First-principles data

[r2SCAN-D4//ωB97X-D3(BJ)] SeCl + Cl channel of gas-phase SeCl2 dissociation (remark: not checked against measurements): bond dissociation energy D_0 = 2.51 eV
[B2GP-PLYP-D3(BJ)//ωB97X-D3(BJ)] gas-phase dissociation CoMe(CO) → Co(CO) + CH3 (remark: not checked against measurements): bond dissociation energy D_0 = 3.01 eV
[ωB97M-V//ωB97X-D3(BJ)] gas-phase dissociation GeCl2(NMe2)2 → GeCl(NMe2)2 + Cl (remark: not checked against measurements): bond dissociation energy D_0 = 4.08 eV
[r2SCAN-D4//ωB97X-D3(BJ)] gas-phase dissociation In(NMe2)3 → In(NMe2)2 + NMe2 (remark: not checked against measurements): bond dissociation energy D_0 = 1.89 eV
[PBE0-D3(BJ)//ωB97X-D3(BJ)] NNN + H channel of gas-phase HN3 dissociation, parent molecule: hydrazoic acid (remark: not checked against measurements): bond dissociation energy D_0 = 3.69 eV
[B2GP-PLYP-D3(BJ)//ωB97X-D3(BJ)] TiH + F channel of gas-phase TiHF dissociation (remark: not checked against measurements): bond dissociation energy D_0 = 6.36 eV
[r2SCAN-D4//ωB97X-D3(BJ)] Fe(C2H4)(CO)3 → Fe(CO)3 + C2H4 (gas phase) (remark: not checked against measurements; a ground state's spin is unsure): bond dissociation energy D_0 = 1.31 eV
[ωB97M-V//ωB97X-D3(BJ)] GaBr + I channel of gas-phase GaBrI dissociation (remark: not checked against measurements): bond dissociation energy D_0 = 0.82 eV
[PBE0-D3(BJ)//ωB97X-D3(BJ)] gas-phase dissociation n-C4H10 → C2H5 + C2H5, parent molecule: butane (remark: not checked against measurements): bond dissociation energy D_0 = 3.55 eV
[ωB97M-V//ωB97X-D3(BJ)] RhBr(CO) → RhBr + CO (gas phase) (remark: not checked against measurements): bond dissociation energy D_0 = 1.63 eV
[CCSD(T)//ωB97X-D3(BJ)] the gas-phase dissociation tBuBr → CH3CBr(CH2)CH3 + H, parent molecule: tert-butyl bromide (remark: not checked against measurements): bond dissociation energy D_0 = 4.24 eV
[ωB97M-V//ωB97X-D3(BJ)] the gas-phase dissociation MoCl5(NHMe) → MoCl4(NHMe) + Cl (remark: not checked against measurements): bond dissociation energy D_0 = 1.00 eV
[PBE0-D3(BJ)//ωB97X-D3(BJ)] SnBrI2 + I channel of gas-phase SnBrI3 dissociation (remark: not checked against measurements): bond dissociation energy D_0 = 2.28 eV
[r2SCAN-D4//ωB97X-D3(BJ)] gas-phase dissociation InMe3(NCMe) → InMe3 + MeCN, NCMe: acetonitrile (remark: not checked against measurements): bond dissociation energy D_0 = 0.47 eV
[r2SCAN-D4//ωB97X-D3(BJ)] the gas-phase dissociation SeH(NH2) → SeH + NH2 (remark: not checked against measurements): bond dissociation energy D_0 = 2.20 eV
[CCSD(T)//ωB97X-D3(BJ)] AsF2 + Br channel of gas-phase AsF2Br dissociation (remark: not checked against measurements): bond dissociation energy D_0 = 2.82 eV
[B2GP-PLYP-D3(BJ)//ωB97X-D3(BJ)] gas-phase dissociation B(vinyl)Cl2 → BCl2 + C2H3 (remark: not checked against measurements): bond dissociation energy D_0 = 4.97 eV
[PBE0-D3(BJ)//ωB97X-D3(BJ)] MoH(CO)4 → MoH(CO)3 + CO (gas phase) (remark: not checked against measurements): bond dissociation energy D_0 = 1.66 eV
[B2GP-PLYP-D3(BJ)//ωB97X-D3(BJ)] AsFCl + F channel of gas-phase AsF2Cl dissociation (remark: not checked against measurements): bond dissociation energy D_0 = 4.70 eV
[r2SCAN-D4//ωB97X-D3(BJ)] the gas-phase dissociation BMe2(NMe3) → BMe2 + NMe3 (remark: not checked against measurements): bond dissociation energy D_0 = 1.03 eV
[CCSD(T)//ωB97X-D3(BJ)] Bi(SiH3) → Bi + SiH3 (gas phase) (remark: not checked against measurements): bond dissociation energy D_0 = 1.84 eV
[r2SCAN-D4//ωB97X-D3(BJ)] gas-phase dissociation Pd(allyl)2 → Pd(allyl) + allyl (remark: not checked against measurements): bond dissociation energy D_0 = 3.00 eV
[r2SCAN-D4//ωB97X-D3(BJ)] gas-phase dissociation IrCp(CO)(NMe3) → Ir(CO)(NMe3) + Cp (remark: not checked against measurements): bond dissociation energy D_0 = 2.88 eV
[CCSD(T)//ωB97X-D3(BJ)] AlH2(NCO) → AlH2 + NCO (gas phase) (remark: not checked against measurements): bond dissociation energy D_0 = 5.36 eV